Simulation summary

crystal & system & method & remark & result \\
\hline
hydroxylated m-HfO$_{2}$($\bar{1}$11) with terminal and bridging OH coverages of 2.3 and 2.3 nm⁻² & C atom (in C6H15HfN2; bonded to H, N, C and Hf) of the adsorbed product of the step O-Hf(NEtMe)3* → O-Hf(NEtMe)(NMeCHMe)* + HNEtMe (earlier: Hf(NEtMe)4 binds at O-H and loses NEtMe as HNEtMe), coverage = 0.76/nm2 & HSE06 ΔSCF on r²SCAN+rVV10 geometries & not checked against measurements; the product may have lower forms & carbon 1s core-electron binding energy shift (ΔCEBE) from C bonded to 2 H, N and C in gaseous tetrakis(ethylmethylamino)hafnium -2.11 eV \\
CCHCHO(a) → CCHCO(a) + H(a) on the Co(0001) facet & - & r²SCAN+rVV10//rev-vdW-DF2 & not checked against measurements & reaction energy with each species adsorbed separately 0.09 eV \\
N-terminated rock-salt TaN(111) / CsCl-type NiAl(110) junction & bottom-up sequence, lattice matching 11:8 (surface cells), largest strain 1.8%, in-plane rotation of close-packed rows 8° per successive crystal & PBEsol & the same calculation in r2SCAN missed its lab check; an idealized interface & work of adhesion (W$_{adh}$) between the lower TaN slab and the upper NiAl slab 1.57 J m-2 \\
Ar–Cr pair (neutral atoms, isolated) & pair energy minus the sum of the isolated-atom energies, lowest state found & scalar-relativistic LDA & not checked against measurements & E$_{int}$ at R = 0.5 Å 870.8 eV; E$_{int}$ at R = 0.6 Å 512.7 eV; E$_{int}$ at R = 0.7 Å 303.4 eV; E$_{int}$ at R = 0.8 Å 177.1 eV; E$_{int}$ at R = 0.9 Å 109.8 eV; E$_{int}$ at R = 1 Å 73.05 eV \\